GGA-PBEsol gives trigonal ZrNb2CN2 (P-3m1) an E_f of -1.26 eV per atom.

PET-OMat-S+D3(BJ) (machine-learned potential) predicts that AgInSe2 (Pna21) has an E_f of -0.36 eV per atom. Measurements on AgInSe2 (I-42d) find a formation enthalpy of -241.8 kJ/mol.

r2SCAN meta-GGA gives monoclinic MgHg2Te3 (Cc) an E_f of -0.47 eV per atom.

r2SCAN meta-GGA predicts that orthorhombic CsClF2 (Pnnm) (remark: doubtful: it relaxed to a cell whose proportions differ from the given one's by over 8%) has an E_f of -1.84 eV per atom.

GGA-PBEsol gives Mg8Si3Ge (Pm-3m) an E_f of -0.19 eV per atom.

r2SCAN meta-GGA predicts that Ba2Mg3AlGe4 (P-4m2) has an E_f of -0.49 eV per atom.

WC gives tetragonal Sc4TiSb5 (I4/mmm) (remark: doubtful: it includes the strain energy of another functional's geometry) an E_f of -0.85 eV per atom.

r2SCAN meta-GGA gives Fe3Co4 (I4/mmm) (remark: doubtful: it includes the strain energy of another functional's geometry) an E_f of -0.19 eV per atom.